DFT results

r²SCAN gives Cl on Te's site at the Zn core of the 30° Shockley partial in ZnTe [F-43m] (Burgers vector 1/6⟨112⟩, line along ⟨110⟩, glide plane (111), core structure: glide set, unreconstructed, one defect per 17.3 Å of line) a d<sub>NN</sub>(Cl), bulk, q = +1 of 2.60 angstrom and a Löwdin partial charge of Cl in the bulk for the +1 charge state of -0.66 e.